Computed values

TiN(100) (clean surface), bis(acetylacetonato)dicarbonylruthenium adsorbed on a full inhibitor layer of bis(dimethylamino)dimethylsilane (bound by SiMe2(NMe2)2 → SiC4H12N* + C2H6N*; 1.1 per nm²), slab cell with a surface area of 1.78 nm² by r2SCAN+rVV10 -> shortest O–Ti distance between the molecule and the surface (O in the molecule, Ti in the surface) 2.33 Å, precursor Ru height above the top non-hydrogen atom of the undisturbed layer 2.1 Å, net charge of the adsorbed molecule by Bader charge analysis -0.23 e